First-principles data

Ba2TiMoO6 in No. 225, neutral vacancy on the Ti sublattice, 40-atom cell / r2SCAN / average outward relaxation of the first-neighbor shell around the defect: 0.176 Å / maximum atomic displacement in the host lattice: 0.176 Å
VCrMnGe in No. 216 / r2SCAN (remark: doubtful) / cell volume per atom: 12 A^3/atom
Ti2Ni2GeSi in Pmc21, (010) surface, 7.0 Å film / HSE06 / electronic density of states near the Fermi level (within about 0.2 eV): 0.586 states/eV per atom
Fe3PtAl4 in P4/mmm, neutral Pt-on-Fe antisite (site 2 of 3), 32-atom cell / BLYP / electronic density of states near the Fermi level (within about 0.4 eV): 0.743 states/eV per atom / spin polarisation in the vicinity of the Fermi level: -21.44 % / maximum site-projected spin moment: 0.791 μ_B
(010) double perovskite Sr2ScNbO6 surface in No. 14, 11.4 Å film / optPBE-vdW / EA: 3.0 eV
MgZn3Se2Te2 in Pmm2 / r2SCAN / cell volume per atom: 27 A^3/atom
Zr5Sb3P in P63/mcm, neutral P vacancy, 36-atom cell, from the pure elements / HSE06 (remark: doubtful: it includes the strain energy of another functional's geometry) / ΔEf: 1.7 eV
(100) PdPtGe surface in No. 129, 5.7 Å film / r2SCAN+SOC / γ_surf: 1.4 J m-2
(100) FeRh2Sn surface in No. 139, 4.1 Å film / PBEsol / magnetization M: 1.0 μB/atom
(010) La2ScTiO6 surface in No. 14, 5.7 Å film / PBEsol / EA: 2.3 eV
Fr2NaAsBr6 in No. 225, Ti-on-As substitution, 1 in 4 / r2SCAN / total magnetic moment per cell: 1 μ_B / maximum site-projected spin moment: 0.942 μ_B
Mg6TiO8 in Fm-3m, Na substituting for Mg, 1 in 24 / MS-B86bl / total magnetic moment per cell: 0.998 μ_B / maximum site-projected spin moment: 0.072 μ_B
Ta8W in I4/mmm, (100) surface, 19.6 Å film / HSE06 / vacuum work function: 3.8 eV
TiCo6Si6 in P6/mmm, (10-11) surface, 10.9 Å film / r2SCAN (remark: doubtful) / magnetization M: 0.2 μB/atom
HfPd2Au in No. 123 / HSE12s / calculated band gap: 0.0 eV
In5AlSb6 in No. 156, Te-on-Sb substitution (site 4 of 6), 1 in 18 / r2SCAN / calculated E_gap (HOMO-LUMO): 0.000 eV
W3GeSi5 in No. 42, As-on-Si substitution (next to 1 Ge, 4 Si and 5 W), 1 in 15 / HSE12s / electronic density of states near the Fermi level (within about 0.4 eV): 0.126 states/eV per atom
Zn3STe2 in No. 21 / DSH / calculated widest DOS gap near the Fermi level EF: 1.306 eV / calculated E_gap (HOMO-LUMO): 1.306 eV
(100) TaIr2Ga surface in No. 139, 6.0 Å film / HSE06 / vacuum work function: 4.9 eV
(11-20) Ca4Ag2InGa surface in No. 166, 13.0 Å film / PBEsol / vacuum work function: 3.2 eV
(11-20) RhTeS2 surface in No. 166, 3.5 Å film / r2SCAN / vacuum work function: 5.2 eV
Pt3Ag4 in No. 146, Mg-on-Ag substitution (site 1 of 2), 1 in 16 / HSE06 / electronic density of states near the Fermi level (within about 0.4 eV): 0.357 states/eV per atom
Ti5CN4 in I4/mmm, (001) surface, 10.6 Å film / HSE12s / vacuum work function: 2.5 eV
In3GaSe2S2 in No. 6, P-on-S substitution (site 1 of 4), 1 in 8 / rVV10 / substitutional energy: 1.6 eV